DFT results

r2SCAN run on a-GaZnO (Ga:Zn = 1:2), O atom (bonded to 2 Ga and 2 Zn; 3.62 Å from the defect) at interstitial H (charge +1; as a hydroxyl; nearest metals Zn at 2.3 Å, Zn at 2.5 Å, Ga at 2.6 Å, Zn at 2.8 Å and Ga at 2.9 Å) (remark: not checked against measurements; a learned potential made the glass; includes a lasting rearrangement of the glass; without the cell's charged background, about 0.2 eV higher per unit of positive charge; with the core hole its sign may differ) finished: initial-state O 1s binding-energy shift (relative to its element's mean in the defect-free film) = -0.05 eV, initial-state O 1s binding-energy shift (relative to the same atom without the defect) = 0.00 eV
PBEsol on HSE06 geometries run on monoclinic ZrO2 [P21/c], Mn on Zr's site, charge -2, spin 5/2, about C1 symmetry, nucleus: O with 3 Zr at 2.10 to 2.21 Å and 1 Mn at 2.33 Å, 2.33 Å from the atom with the most spin finished: isotropic ¹⁷O hyperfine coupling a = -6.08 MHz, axial ¹⁷O hyperfine coupling b (A∥ = a + 2b) = -1.17 MHz, quadrupole coupling eQVzz/h of ¹⁷O = 0.42 MHz, net spin on the atom (in its Voronoi cell) = 0.047 electrons
r²SCAN ΔSCF on r²SCAN+rVV10 geometries run on bare anatase-phase TiO2 (101) substrate, C atom (bonded to 3 H and C; one of 2 alike) of intact adsorbed AlMe2(OiPr), adsorbate coverage of 0.86 per nm² (remark: its lab check passed, but had no case like this) finished: core-level C 1s binding energy (from the vacuum level of the adsorbate-free surface, calibrated to one measured line) = 289.74 eV
HSE06 run on β-silicon nitride, substitutional niobium impurity at the silicon site (Nb_Si), charge -1, spin 1, about Cs symmetry, nucleus: N with 2 Si at 1.66 to 1.67 Å and 1 Nb at 2.02 Å, 2.02 Å from the atom with the most spin, mean of 2 alike finished: isotropic ¹⁴N hyperfine coupling a = -2.06 MHz, axial ¹⁴N hyperfine coupling b (A∥ = a + 2b) = 1.23 MHz, quadrupole coupling eQVzz/h of ¹⁴N = 1.30 MHz, field-gradient asymmetry η = 0.46, net spin on the atom (in its Voronoi cell) = 0.089 electrons, net s spin on the atom (in its PAW sphere) = -0.001 electrons
PBEsol run on Cu [Fm-3m], adsorbed atomic Si on the (111) surface, unreconstructed, with the A step (close-packed, with a square microfacet), on the vicinal (557) surface with terraces 12.4 Å wide, one Si per 7.6 Å of step, with Si in the terrace's middle, in an hcp hollow, bonded to 3 Cu of the terrace finished: height above the unrelaxed terrace = 1.66 Å, shortest Si-Cu distance = 2.27 Å
r2SCAN run on In-Ga-Zn oxide (amorphous, 1:3:2 metal atomic ratio), Ga atom (with a share of the trapped electrons; neighbours O at 1.87, 1.92 and 1.93 Å; nearest metal Ga at 2.50 Å; 1.6 Å from the defect) at an O vacancy with one H 2.2 Å away (charge -1; as H on metal; the missing O was bonded to 3 Ga; the metals nearest to the vacant site are Ga at 1.6 Å, Ga at 1.6 Å, Ga at 2.5 Å, Ga at 3.2 Å and Ga at 3.3 Å) (remark: not checked against measurements; a learned potential made the glass; metals trap two of the electrons, and in HSE06 such forms are almost never as stable as charge +1; without the cell's charged background, about 0.2 eV higher per unit of positive charge; with the core hole its sign may differ) finished: initial-state Ga 1s binding-energy shift (relative to its element's mean in the defect-free film) = 0.44 eV, initial-state Ga 1s binding-energy shift (relative to the same atom without the defect) = -0.11 eV
r2SCAN run on Ag at the Σ5 (310)[001] symmetric tilt grain boundary in fcc Ir, one solute atom per 0.94 nm² (remark: this method missed its lab check) finished: segregation energy from a substitutional site in bulk Ir (negative if bound) (most stable site) = -1.04 eV
RPBE//rev-vdW-DF2 run on the reaction Al(CH3)2I* → Al(CH3)I* + CH3* on Al/Cu-terminated η2-CuAl(001) (axes b < c < a) (remark: this method puts whole depositions too far uphill) finished: reaction energy (each species adsorbed separately) = -0.20 eV